DFT results

Formula	Space group	System	Method	Remark	Distance between Ba and its nearest neighbor O in the -2 charge state [Å]	Displacement of Ba from the lattice site in charge state -2 [Å]
hafnium silicate	I4₁/amd, No. 141	substitutional barium on the hafnium site (BaHf)	HSE06 hybrid DFT	this charge state isn't settled	2.37	0.00